First-principles data

According to r2SCAN+rVV10, rhombohedral K3CrNp3S8 (R-3m) has a quadrupole coupling size (Cr) of 3.28 MHz and a highest NQR line (Cr) of 1.64 MHz.
According to DFT (r2SCAN), orthorhombic Sr2Ni2GeN (Immm) has an interband ε2 (0.5 eV) of 16, an interband ε2 (0.75 eV) of 14, an interband ε2 (1 eV) of 14, an interband ε2 (1.25 eV) of 12, an interband ε2 (1.5 eV) of 12 and an interband ε2 (2 eV) of 14.